First-principles data

- GaIn3As2Sb2 on InAs at +0% strain, cation first: GGA-PBEsol magnitude of the barrier strain 1.80 %
- AlGaAs2/GaAs (cation first, ε = −1.2% in GaAs): GGA-PBEsol magnitude of the barrier strain 1.33 %
- AlP/Ga3InAs4 (cation first, ε = +1% in Ga3InAs4): GGA-PBEsol magnitude of the barrier strain 6.48 %